Simulation summary

TiNi3Al2 (space group P4/mmm); r2SCAN; E_form: -0.58 eV/atom
C15H13NO3 (space group P-1); r2SCAN+rVV10; E_form: -0.10 eV/atom
PtTeS (space group P3m1); r2SCAN+rVV10; E_form: -0.38 eV/atom
Sc4RuSb (space group P2_1/m); r2SCAN; E_form: -0.63 eV/atom
Ni2Pd (space group Immm); r2SCAN; E_form: 0.04 eV/atom
RbAlTi2O6 (space group C2/c); r2SCAN; E_form: -3.09 eV/atom
Sc(OH)2Cl (space group P2_1/m); r2SCAN+rVV10; E_form: -2.22 eV/atom [measured: Sc(OH)2Cl (phase not stated): formation enthalpy -303 kcal/mol (298 K)]
YAsSe (space group P4/nmm); r2SCAN; E_form: -1.64 eV/atom
Ba3Mn2ScO9 (space group P-3m1); r2SCAN+U; E_form: -2.72 eV/atom
Ba2CuMgCr2F14 (space group C2/c); r2SCAN+U; E_form: -3.36 eV/atom
Rb3B6O10Br (space group R3m); r2SCAN; E_form: -2.52 eV/atom
C12H13ClN2O3 (space group P2_1); r2SCAN+rVV10; E_form: -0.09 eV/atom
C8H8Br2CdN2S2 (space group P-1); r2SCAN+rVV10; E_form: -0.16 eV/atom
Cs2MnNpO6 (space group I4/mmm); r2SCAN+U; E_form: -2.24 eV/atom
potassium aurate (space group Cmcm); r2SCAN; E_form: -0.91 eV/atom
YSc5Ag4 (space group P4/mmm); r2SCAN; E_form: -0.19 eV/atom